Calculated properties

r²SCAN run on In2O3 (amorphous), O atom (bonded to 4 In; 3.10 Å from the defect) at an O vacancy (charge +2; the missing O was bonded to 4 In; nearest metals In at 2.5 Å, In at 2.6 Å, In at 2.6 Å, In at 2.8 Å and In at 3.3 Å) (remark: not checked against measurements; a learned potential made the glass; without the cell's charged background, about 0.2 eV higher per unit of positive charge; with the core hole its sign may differ) finished: O 1s binding energy shift in the initial-state approximation, relative to the O mean in the pristine film = 0.55 eV, initial-state ΔBE(O 1s) vs. the same atom without the defect = 0.28 eV
r2SCAN ΔSCF on r2SCAN+rVV10 geometries run on clean (0001) surface of ruthenium, O atom (bonded to H and C) of intact adsorbed HCOOH, coverage 0.99 per nm² (remark: at best metastable, as a reacted form is lower) finished: O 1s XPS peak position on a Fermi-referenced binding-energy scale calibrated with one measured line = 533.26 eV
r²SCAN run on InGaZnO4 (amorphous), O atom (bonded to 1 In, 1 Ga and 2 Zn; 2.84 Å from the defect) at an O vacancy holding one H (charge +1; as H on metal; the missing O was bonded to 1 In and 3 Zn; nearest metals Zn at 1.9 Å, Zn at 2.0 Å, In at 2.0 Å, Zn at 2.8 Å and Zn at 3.3 Å) (remark: not checked against measurements; a learned potential made the glass; includes a lasting rearrangement of the glass; without the cell's charged background, about 0.2 eV higher per unit of positive charge; with the core hole its sign may differ) finished: O 1s binding energy shift in the initial-state approximation, relative to the O mean in the pristine film = 0.27 eV, initial-state ΔBE(O 1s) vs. the same atom without the defect = 0.10 eV
rev-vdW-DF2//r2SCAN+rVV10 run on amorphous SiO2 surface bearing 4.1 OH groups per nm², reaction Ru(C6H6)(chd) → Ru(C6H6)* + chd (Ru(C6H6)(chd) = (benzene)(1,3-cyclohexadiene)ruthenium) at a full inhibitor layer of bis(dimethylamino)dimethylsilane (bound by SiMe2(NMe2)2 + H* → SiC4H12N* + C2H7N; 2.1 per nm²), less one molecule per cell,, 1.45 nm² cell (remark: not checked against measurements; from a constrained structure, not a true saddle; one patch of a glass that a learned potential made; the constraint may raise the top; the reference layer relaxed to a lower form; the slab has a lower form; the true top may be higher) finished: transition-state energy relative to the separated reactants = 3.06 eV, reaction barrier from the adsorbed state = 3.77 eV, ΔE‡ shift of the TS level by the inhibitor (inhibited − uninhibited, best site on each) = 2.33 eV
LAK on r2SCAN geometries run on P6₃mc phase of GaN with 1.39% of its nitrogen atoms replaced by selenium (6.1×10²⁰ cm⁻³), periodic array of neutral dopants, at the undoped r2SCAN lattice, no spin-orbit coupling (remark: not checked against measurements) finished: computed band gap Eg of the undoped host = 2.699 eV
r2SCAN+rVV10 run on bare NiAl(110), Cl atom (bonded to B) of intact adsorbed BCl3, coverage 1.08 per nm² finished: r(Cl-B) = 1.82 Å, vertical offset Δz from the highest non-H atom of the pre-adsorption surface = 3.0 Å
HSE06 run on zinc-blende SiGe, Se-on-Si substitution, an ordered alloy, in its lowest form at each charge (remark: not checked against measurements) finished: trap level Et − Ev (2+/+) = 0.40 eV, pressure coefficient of the (+2/+1) transition level relative to the valence band maximum = -1 meV/GPa, shift per unit pressure of the (+2/+1) trap depth measured from the conduction band edge, EC − ET = -16 meV/GPa
ωB97M-V//ωB97X-D3(BJ) run on the gas-phase ion-pair formation e⁻ + TeF3 → TeF2⁺ + F⁻ + e⁻ (remark: not checked against measurements) finished: 0 K thermochemical threshold energy = 9.13 eV
HSE06 on r2SCAN+rVV10 geometries run on antipolar orthorhombic (Pbca) HfO2 with Gd on 6.25% of the cation sites and Nb on 6.25% of the cation sites, stress-free, one quasi-random Hf28Gd2Nb2O64 cell (remark: not checked against measurements; 4f levels left out) finished: computed E_gap (counting any defect levels) = 4.69 eV
r2SCAN+rVV10 run on 2×1 reconstruction of the clean Si(001) surface, reaction Si3H8(g) → Si3H7* + H* (dissociative adsorption) at neighbouring atoms of two dimers in one row (bare Si and bare Si), 2.36 nm² cell (remark: not checked against measurements; other bonds change too) finished: reaction energy relative to the separated reactants = -3.84 eV
PBEsol + Landauer transport run on Ti at the Σ5 (310)[001] symmetric tilt grain boundary in fcc Al, substituting for Al, 0.99 solute atoms per nm² (remark: the same calculation in r2SCAN missed its lab check on pure metals' clean boundaries; the solute hardly binds there; the solute's site lies off the boundary plane; may not be converged) finished: additional specific resistance due to the solute = 0.114 fΩ m², area-normalized resistance = 0.432 fΩ m², ⟨R⟩, average electron reflection probability = 39.5 %, area-normalised Landauer conductance, G/A = 0.9162 ×10¹⁵ S/m²
rev-vdW-DF2 run on surface-bound F atom on a slab of NiSi(111) with Ni and Si in the top layer, axes b < a < c, the most weakly bound atom of an adsorbed layer of 10.4 F atoms/nm² (8 per cell), with the others left on the surface, most stable site (remark: metastable, as a structure with a displaced host atom lies lower) finished: largest atomic displacement in the host lattice caused by all the cell's fluorine atoms together = 0.48 Å, host deformation energy E_def (per cell, all F atoms combined) = 1.70 eV
PBE0-D3(BJ) on r2SCAN+rVV10 geometries run on carbon-doped oxide (SiCOH) with two CH3 for every three Si (amorphous Si27C18O45H54 model), reaction Si-CH3 + HCl → Si-Cl + CH4 of one molecule with one Si-CH3 bond, at one 1.84 Å bond picked for a low transition state, with the attacked Si bonded to 3 O and 1 C, and the leaving C to 3 H and 1 Si at angles of 109°, 112° and 112° to the bond (remark: barely checked against measurements; the glass is a bond-switching model; probably about 0.2 eV too low, to judge by coupled cluster on molecules) finished: saddle-point energy (isolated molecule + pristine glass taken as zero) = 1.35 eV, Ea (from the molecule's lowest state next to the bond) = 1.70 eV
r²SCAN run on amorphous phase of In-Ga-Zn-O with 2:1:2 cation stoichiometry, Ga atom (with a share of the trapped electrons; neighbours O at 1.84, 1.85, 1.86 and 1.89 Å; nearest metal Ga at 2.96 Å; 2.4 Å from the defect) at an O vacancy (charge 0; the missing O was bonded to 1 In, 1 Ga and 1 Zn; nearest metals Zn at 1.7 Å, In at 1.8 Å, Ga at 2.4 Å, Zn at 2.9 Å and In at 3.2 Å) (remark: such values missed their lab check; a learned potential made the glass) finished: quadrupole interaction constant C_Q of the ⁷¹Ga nucleus = 34.6 MHz, quadrupolar asymmetry parameter ηQ = 0.32
r2SCAN+rVV10 with HSE06 band edges run on 2H-WS2 (P63/mmc), Na on W's site, with the pure elements as reservoirs (remark: not checked against measurements) finished: formation energy (EF = Eg/2) = 4.54 eV, thermodynamically stable charge state at EF = E_VBM + Eg/2 = -1 e
DD-RSH-CAM run on WO3 (P2_1/c), N interstitial defect (remark: a lower state may be missing; this method missed its lab check) finished: trap level Et − Ev (3+/+) = 2.87 eV, trap depth Ec − Et (3+/+) = 1.00 eV, trap level Et − Ev (+/0) = 3.03 eV, donor ionization energy (+/0) = 0.84 eV
HSE06 on r2SCAN+rVV10 geometries run on freestanding (110)-oriented HfO2 thin film 8 cation layers thick, cut from the ferroelectric orthorhombic Pca2_1 phase, polar axis c, in-plane lattice relaxed, with areas as cut, bare (remark: not checked against measurements) finished: surface energy σ (mean of both faces) = 1.64 J/m2, energy with respect to the bulk monoclinic (P21/c) phase = 540.2 meV per cation, bulk energy of the parent phase with respect to monoclinic P21/c bulk = 72.4 meV per cation, absolute electrostatic potential energy difference between the vacuum regions on either side of the slab = 0.00 eV
PBE0-D3(BJ) run on gaseous Cu(hfac)(C2H4), hfac: hexafluoroacetylacetonato finished: dipole moment = 3.39 D, E_HOMO = -7.54 eV, computed HOMO-LUMO separation = 5.09 eV, vibrational zero-point energy = 318.8 kJ mol⁻¹, S°_298 = 532 J/(mol K), strongest infrared absorption peak, harmonic wavenumber = 1195 1/cm
CCSD(T)//ωB97X-D3(BJ) run on reaction TaOF(g) → TaF(g) + O(g) (remark: not checked against measurements; spin-contaminated) finished: BDE(0 K) = 7.83 eV
RPBE + transition-state theory with a kT/h prefactor run on a Ga dangling bond (backed by two As and one O) near the interface of Al2O3 on cation-terminated In0.5Ga0.5As(001), 0.5 Å into the In0.5Ga0.5As from interface 2, the lower cation-terminated (001) face of In0.5Ga0.5As against Al2O3, total charge 0, reaction: Ga-H → H in one of that atom's back bonds (remark: one path at one site in one model; the bonds that change differ from those named; not checked against measurements) finished: order of magnitude, log10(k/s⁻¹), of the forward rate with zero-point vibrational energy correction at 125 °C = -3.8, order of magnitude, log10(k/s⁻¹), of the forward rate with zero-point vibrational energy correction at 400 °C = 3.2, log10 of the backward rate constant in s⁻¹, including ZPE correction, at 125 °C = 2.3, log10 of the backward rate constant in s⁻¹, including ZPE correction, at 400 °C = 6.9
r²SCAN run on Re at the Σ7 (321)[-111] symmetric tilt grain boundary in bcc Mo, one solute atom per 0.93 nm² (remark: not checked against measurements) finished: ΔE_seg,FS from substitutional bulk Mo, solute in as-cleaved position, negative if bound = 0.04 eV
r2SCAN with half a core hole run on amorphous In-Ga-Zn oxide (In:Ga:Zn = 1:1:2), O atom (neighbours Ga at 1.80 Å (which has 4 O), Zn at 1.91 Å (4 O), Zn at 1.95 Å (4 O)), defect-free, quenched sample 4, 1 eV broadening, energy scale calibrated to ZnO's measured peak (remark: not checked against measurements; a learned potential made the glass) finished: O K-edge absorption intensity at the top of peak 1 of 2 (as a cross section) = 1.20 Mb, X-ray absorption cross-section σ at the 2nd of 2 O K-edge peaks = 0.71 Mb
B2GP-PLYP-D3(BJ)//ωB97X-D3(BJ) run on the gas-phase dissociative ionization e⁻ + Co(allyl)(CO)2 → Co(allyl)(CO)⁺ + CO + 2 e⁻ (remark: not checked against measurements; the double hybrid and the other functionals disagree) finished: 0 K thermochemical threshold energy = 9.90 eV
r²SCAN run on an O vacancy with added F near the interface of amorphous HfO2 on amorphous In3GaZn2O8, 5.1 Å into the amorphous HfO2 from interface 1 (remark: one site in one model; the defect moves or rebonds away from this site; a lower structure may be missing; not checked against measurements) finished: binding energy (positive if bound) relative to interstitial F 5.7 Å into the amorphous HfO2, Fermi level at the VBM of amorphous In3GaZn2O8 = 1.20 eV, E_bind (> 0 if bound) relative to interstitial F 5.7 Å into amorphous HfO2, EF at mid-gap (a-In3GaZn2O8) = 1.20 eV, F dissociation energy to interstitial F 5.7 Å into a-HfO2, EF at the CBM of a-In3GaZn2O8 = 1.20 eV
r2SCAN on a learned potential's geometries run on additional H atom in a-Ta50N32O18, mean over cells (remark: a learned potential made the glass) finished: mean hop length along the easiest endless path = 1.6 Å
r2SCAN + T-matrix and Boltzmann transport run on cubic InP (F-43m), Li-on-In substitution, charge -2, no free-carrier scattering, 1e20 defects/cm³ (remark: this method missed its lab check on dopants that give free carriers; the change in the bonds probably reaches beyond the atoms calculated) finished: mode-averaged phonon scattering rate at 0.5 THz due solely to defect-induced mass disorder = 0.043 ns⁻¹, mode-averaged phonon scattering rate at 1 THz due solely to defect-induced mass disorder = 0.73 ns⁻¹, mode-averaged phonon scattering rate at 1.5 THz due solely to defect-induced mass disorder = 4.4 ns⁻¹, mode-averaged phonon scattering rate at 2 THz due solely to defect-induced mass disorder = 18 ns⁻¹, mode-averaged phonon scattering rate at 3 THz due solely to defect-induced mass disorder = 94 ns⁻¹
transition-state theory on optB88-vdW//r2SCAN+rVV10 run on amorphous Si3N4 with 4.3 NH2 and 4.3 NH per nm², reaction N-H* + MoCl5 → N-MoCl4* + HCl at a full inhibitor layer of pinacolborane (bound by HBpin + H* → BC6H12O2* + H2; 1.7 per nm²), less one molecule per cell,, 1.16 nm² cell, gas at 10 Pa (remark: not checked against measurements; its edge-sharing tetrahedra may be unusually reactive; one patch of a glass that a learned potential made; the slab has a lower form; with estimated vibrations) finished: Arrhenius parameter Ea for the rate constant from the adsorbed state at 400 °C = 0.65 eV, common logarithm of the forward reaction rate coefficient (per second, from the adsorbed state) at 400 °C = 8.3, log10 of the rate constant of the reverse reaction in s⁻¹ at 400 °C = 10.4, log10 of the reaction probability per impingement at T = 400 °C = 0.0
ωB97X-D3(BJ) run on gaseous SiF2(OtBu)⁻, singlet, anion of: (tert-butoxo)difluorosilicon finished: zero point energy (ZPE) = 3.576 eV
CCSD(T)//ωB97X-D3(BJ) run on the gas-phase ion-pair formation e⁻ + CoI → Co⁺ + I⁻ + e⁻ (remark: not checked against measurements) finished: 0 K thermochemical threshold energy = 7.30 eV
scalar-relativistic CCSD(T) run on an isolated pair of neutral Xe atoms, lowest electronic state found, head-on collision, by centre-of-mass energy (remark: the same calculation in r2SCAN missed its lab check on noble gases' repulsion below 80 eV) finished: apsis of the collision at 1 eV = 3.015 Å, apsis of the collision at 3 eV = 2.650 Å, apsis of the collision at 10 eV = 2.218 Å, apsis of the collision at 30 eV = 1.808 Å, apsis of the collision at 100 eV = 1.380 Å, apsis of the collision at 300 eV = 1.050 Å
rev-vdW-DF2 run on WH2* on W(110) finished: q_Bader(ads) = -0.60 e, ΔΦ upon adsorption (1 adsorbate per 1.14 nm²) = -0.34 eV, harmonic ν_max of the adsorbate = 1386 1/cm
B2GP-PLYP-D3(BJ)//ωB97X-D3(BJ) run on the gas-phase dissociative ionization e⁻ + InBr3(C2H4) → InBr3⁺ + C2H4 + 2 e⁻ (remark: not checked against measurements) finished: 0 K thermochemical threshold energy = 10.68 eV